Simulation summary

At the r2SCAN meta-GGA level, Mn2CrGeN [I4/mcm, #140] (remark: metallic, and in good metals electrons carry most of the heat) shows a B/G of 1.73, a compressional wave velocity of 5.22 km/s, a speed of sound (transverse waves) of 2.98 km/s, a Debye-averaged speed of sound of 3.31 km/s, a Debye temperature θD of 422 K and a κ_min of 1.1 W m⁻¹ K⁻¹.
At the r²SCAN+rVV10 level, CH3N2ORb [Pbca, #61] shows a B/G of 2.04, a compressional wave velocity of 3.99 km/s, a speed of sound (transverse waves) of 2.17 km/s, a Debye-averaged speed of sound of 2.42 km/s, a Debye temperature θD of 322 K and a κ_min of 0.93 W m⁻¹ K⁻¹.
At the r2SCAN meta-GGA level, the Mg-Pd-Zn-Ga compound MgPdZn2Ga [Cmcm, #63] (remark: metallic, and in good metals electrons carry most of the heat) shows a B/G of 2.77, a compressional wave velocity of 4.58 km/s, a speed of sound (transverse waves) of 2.26 km/s, a Debye-averaged speed of sound of 2.54 km/s, a Debye temperature θD of 299 K and a κ_min of 0.80 W m⁻¹ K⁻¹.
At the r2SCAN meta-GGA level, the gallium aluminum oxide Ga2Al4O9 [P-3c1, #165] shows a B/G of 1.78, a compressional wave velocity of 9.45 km/s, a speed of sound (transverse waves) of 5.36 km/s, a Debye-averaged speed of sound of 5.96 km/s, a Debye temperature θD of 857 K and a κ_min of 2.6 W m⁻¹ K⁻¹.